When orthorhombic Al$_5$AsN$_3$P in Imm2 is calculated with DFT (PBEsol), the density of states within about 0.4 eV of the Fermi level is 0.060 states/eV per atom.

We ran MACE-MPA-0 (machine-learned potential) on rhombohedral CuGaO$_6$Ti$_2$ in R3 and found that its shear modulus (Hill average) is 60.60 GPa, its Young's modulus (Hill average) is 163.0 GPa, its elastic constant C11 is 307.2 GPa, its elastic constant C12 is 163.6 GPa, its elastic constant C13 is 103.5 GPa and its elastic constant C33 is 248.6 GPa.